Simulation summary

* cubic magnesia (Fm-3m), N_O defect, net spin 2 μB at charge +1 and 1 μB at charge 0: HSE06 donor level (+1/0) above E_v 1.08 eV, donor ionization energy (+1/0) 5.46 eV
* rutile-phase TiO2 with 1 substitutional C on the Ti sublattice per 16-formula-unit supercell, stress-free, space group Cm: PBEsol (remark: not checked against measurements) frequency of the lowest optical mode at Γ in the 48-atom cell without LO-TO splitting 33 cm-1, max. optical phonon freq. at Γ (48-atom cell, no NAC) 1391 cm-1
* InGaZnO4 (amorphous, quench rate = 3 K/ps), O atom (bonded to 1 In, 1 Ga and 1 Zn; to 1 In, 1 Ga and 2 Zn without the defect; 3.72 Å from the defect) at an O vacancy (charge +2; the missing O was bonded to 1 In, 1 Ga and 1 Zn; nearest metals In at 2.1 Å, Ga at 2.4 Å, Zn at 2.7 Å, Ga at 3.6 Å and Ga at 3.7 Å): HSE06 on r2SCAN geometries (remark: such values missed their lab check; a learned potential made the glass; includes a lasting rearrangement of the glass) ¹⁷O NMR quadrupolar coupling parameter C_Q 4.45 MHz
* Si(100)-(2×1), with one OH and one H on each dimer, and every OH on the same side of the row, Si atom (in SiH2; bonded to 2 H, and to O and Si of the surface) of reacted SiH2 (turned into H3OSi (with OH from the slab, on Si)), coverage 0.85 per nm²: r2SCAN+rVV10 (remark: the surface is metastable, as it has a lower form; other products may be lower) d(Si–H) 1.49 Å, bond length between adsorbate Si and surface O 1.63 Å, Si–Si bond length to the surface 2.34 Å, vertical position with respect to the top non-H surface atom prior to adsorption 0.6 Å
* diamond (carbon), (Mg_C–Al_C) defect complex, charge 0, spin 1/2, about Cs symmetry, nucleus: C with 3 C at 1.48 to 1.63 Å, 1 Mg at 1.83 Å and 1 Al at 2.23 Å, 3.02 Å from the atom with the most spin, mean of 2 alike: DD-PBE0 on HSE06 geometries carbon-13 contact hyperfine coupling 18.6 MHz, axial component b of the carbon-13 hyperfine tensor (A∥ = a + 2b) 8.41 MHz, local spin population from Voronoi analysis 0.067 electrons
* the reaction HCOOH* → CHOH* + O* on Ir(211) precovered with 1.6 (EtCp) per nm², 1.82 nm² cell: r2SCAN+rVV10//rev-vdW-DF2 (remark: the same calculation in rev-vdW-DF2 missed its lab check on clean surfaces' barriers; the clean surface's cell may differ in width) change in apparent activation energy relative to the clean surface, both measured from the gas phase 0.05 eV
* non-crystalline In-Ga oxide of metal composition In:Ga = 1:5, O atom (bonded to 1 In and 2 Ga; to 1 In and 1 Ga without the defect; 2.56 Å from the defect) at an O vacancy (charge 0; the missing O was bonded to 4 Ga; nearest metals Ga at 1.5 Å, Ga at 2.0 Å, Ga at 2.3 Å, Ga at 2.4 Å and Ga at 3.3 Å): r2SCAN (remark: such values missed their lab check; a learned potential made the glass) ¹⁷O NMR quadrupolar coupling parameter C_Q 5.85 MHz, asymmetry parameter η of the electric field gradient tensor 0.69
* non-crystalline In-Ga oxide of metal composition In:Ga = 2:1, O atom (bonded to 2 In and 1 Ga; 3.49 Å from the defect) at an O vacancy holding one H (charge -1; as H on metal; the missing O was bonded to 4 In; nearest metals In at 2.0 Å, In at 2.2 Å, In at 2.4 Å, In at 2.6 Å and Ga at 3.4 Å): LAK on r2SCAN geometries (remark: such values missed their lab check; a learned potential made the glass; it may ionize in a larger cell; metals trap two of the electrons, and in HSE06 such forms are almost never as stable as charge +1; includes a lasting rearrangement of the glass) ¹⁷O NMR quadrupolar coupling parameter C_Q 3.18 MHz
* atomic I adsorbed on Si-terminated CoSi2(111) precovered with 3.4 (EtCp) per nm², 1.49 nm² cell: RPBE//rev-vdW-DF2 (remark: the same calculation in rev-vdW-DF2 missed its lab check on clean surfaces; the layer has a lower arrangement that the search missed; the clean surface's cell may differ in width) weakening of adsorption relative to the clean surface (positive if weaker) -0.01 eV
* OH-terminated m-ZrO2(-111) (4.5 bridging OH nm⁻²), surface Zr atom (bonded to 6 O, and to O of the adsorbate; 1.3 Å below the adsorbate-free surface's top heavy atom) beside the adsorbed product of the step O-Hf(NMe2)3* + H2O → O-Hf(NMe2)2(OH)* + HNMe2 (earlier: Hf(NMe2)4 binds at O-H and loses NMe2 as HNMe2), coverage 0.75 per nm²: PBEsol ΔSCF on r2SCAN+rVV10 geometries (remark: its lab check passed, but had no case like this; its calibration, in a metal, may not carry over; the product may have lower forms; less sure, as electrons probably drifted into a level that the hole pulls down; less sure for a transition metal in a compound) Zr 3d5/2 binding energy (referenced to the vacuum level of the adsorbate-free surface, calibrated to one measured line) 186.06 eV
* reaction Ru(EtCp)(dmpd)* → Ru(dmpd)* + (EtCp)* on Ru(10-11), dmpd: 2,4-dimethylpentadienyl: rev-vdW-DF2 (remark: this method puts whole depositions too far uphill) ΔE of reaction with adsorbates at infinite separation -3.47 eV
* neutral complex [Pt(C2H3O2)(OH)(H2O)2] in water, square planar, singlet, ligand bound by 1 carboxyl O; ligand, in any protonation state: acetate: ωB97M-V/SMD//B3LYP-D4 with no outer waters intrinsic atomic orbital partial charge on platinum 0.88 e, q_IAO(OAc) -0.60 e, ⟨q_IAO⟩ of the H₂O ligands 0.17 e, IAO fragment charge of the hydroxido ligand -0.62 e, IAO charge on the most positive H 0.451 e